Computed values

1. KPbF3 [R3c]: r2SCAN optical dielectric constant 2.60, min ω_opt(Γ) 73 cm^-1, highest zone-centre vibrational frequency including the LO shift 382 cm^-1, average frequency of the IR-active modes 154 cm^-1